At the DFT-r2SCAN level, PtAu2ZrO5 (Pm) shows a largest site-resolved magnetic moment of 0.10 μ_B, a magnetization of 0.00 T, a magnitude of the spin polarisation P at the Fermi energy of 0.00 % and a min(E_non-FM) − E_FM of 9 meV per magnetic atom.

According to r2SCAN+U+rVV10, BiCoGaO6 (P321) has a largest site-resolved magnetic moment of 0.88 μ_B, a magnetization of 0.00 T and a min(E_non-FM) − E_FM of -8 meV per magnetic atom.